{"compound": "Ta2C", "space_group": "P-3m1", "system": "K on Ta's site, rich limits set by the pure elements or spontaneous vacancies, ignoring other compounds", "method": "RPBE on r²SCAN geometries", "remark": "not checked against measurements", "K impurity formation energy in the Ta-rich limit, referenced to bulk K [eV]": 7.83, "K impurity formation energy in the C-rich limit, referenced to bulk K [eV]": 6.84}
{"compound": "interstitial Ag in amorphous Al2O3", "system": "in charge state +2, EF = (E_VBM + E_CBM)/2, averaged over the most favourable site per cell", "method": "DD-PBE0 on r²SCAN geometries", "remark": "not checked against measurements; a learned potential made the glass; the glass settled further in some cells", "E_sol vs. isolated Ag atom [eV]": 0.76}
{"compound": "a-Ta2O5", "system": "one triplet O2 molecule, lowest-energy interstitial site of one cell, centre 2.5 Å from the nearest pristine host atom, shortest nonbonded contact O···O 2.65 Å", "method": "rev-vdW-DF2 on r²SCAN+rVV10 geometries", "remark": "not checked against measurements; a learned potential made the glass; the search can miss sites where the gas takes an electron or reacts", "solution energy E_sol (gas-phase reference, negative = bound) [eV]": -0.02}
{"compound": "N2TaTi", "space_group": "I41/amd", "system": "Cr_{Ti}, ordered alloy", "method": "DFT-r2SCAN", "remark": "not checked against measurements", "heat of solution of chromium (references: bulk Cr and bulk Ti) [eV]": 2.40}
{"compound": "a-TiSi2O6", "system": "one CH4 molecule, at the minimum-energy site of one simulation cell, centre 3.04 Å from the closest atom of the guest-free glass, closest contact H···O = 2.56 Å", "method": "r²SCAN on r²SCAN+rVV10 geometries", "remark": "not checked against measurements; a learned potential made the glass", "solution energy E_sol (gas-phase reference, negative = bound) [eV]": -0.05}
{"compound": "interstitial Sn in amorphous HfO2", "system": "in charge state +4, EF = (E_VBM + E_CBM)/2, averaged over the most favourable site per cell", "method": "HSE06 on r²SCAN geometries", "remark": "not checked against measurements; a learned potential made the glass", "E_sol vs. isolated Sn atom [eV]": -1.56}
{"compound": "ZrSi2", "space_group": "Cmcm", "system": "Co on Zr's site, rich limits set by the pure elements or spontaneous vacancies, ignoring other compounds", "method": "PBEsol on r²SCAN geometries", "remark": "not checked against measurements", "Co impurity formation energy in the Zr-rich limit, referenced to bulk Co [eV]": 2.95, "Co impurity formation energy in the Si-rich limit, referenced to bulk Co [eV]": 0.67}
{"compound": "an extra Ni atom in borosilicate glass with four B to 15 Si", "system": "charge +1, Fermi level at mid-gap, mean over cells' lowest sites", "method": "PBEsol on r²SCAN geometries", "remark": "not checked against measurements; the glass is a bond-switching model", "solution energy with bulk nickel as the reference state [eV]": 3.15, "E_sol vs. isolated Ni atom [eV]": -2.31}
{"compound": "extra Ag atom in organosilicate glass (SiCOH), CH2 bridge fraction 25%", "system": "in charge state +1, EF = (E_VBM + E_CBM)/2, averaged over the most favourable site per cell", "method": "DD-PBE0 on r²SCAN geometries", "remark": "not checked against measurements; the glass is a bond-switching model", "E_sol vs. isolated Ag atom [eV]": -0.74}
{"compound": "a-SnO2", "system": "one triplet O2 molecule, lowest-energy interstitial site of one cell, centre 1.28 Å from the nearest pristine host atom, shortest nonbonded contact O···O 2.34 Å", "method": "rev-vdW-DF2 on r²SCAN+rVV10 geometries", "remark": "not checked against measurements; a learned potential made the glass; bonds of the glass change; the search can miss sites where the gas takes an electron or reacts", "solution energy E_sol (gas-phase reference, negative = bound) [eV]": 1.38}
{"compound": "AlMo3", "space_group": "Pm-3n", "system": "Zn_{Al}", "method": "RPBE on r²SCAN geometries", "remark": "not checked against measurements", "heat of solution of zinc (references: bulk Zn and bulk Al) [eV]": 0.98}
{"compound": "CoSi (cobalt monosilicide)", "space_group": "P213", "system": "one H atom captured by the Si monovacancy, H coordination: 3 Co, incl. E_f(V_Si) vs. elemental Si, H source: H2 gas", "method": "RPBE on rescaled r²SCAN geometries", "remark": "not checked against measurements", "E_sol (no ZPE) [eV]": 2.20, "zero-point-corrected dissolution energy (zero-point term from r²SCAN) [eV]": 2.26}